cubic ordered Mg0.75Hg0.25S in P-43m, at 1 GPa by GGA-PBEsol → lowest zone-center optical phonon frequency (negative if imaginary) 51.66 cm-1, directionally averaged lattice thermal conductivity κL at 300 K 4.739 W/mK, κl,avg (300 K, no isotope scattering) 4.816 W/mK
rhombohedral ordered Mg0.2Cd0.8S in R3m, -1.2% biaxial strain in the (11-20) plane by GGA-PBEsol → lowest zone-center optical phonon frequency (negative if imaginary) 28.61 cm-1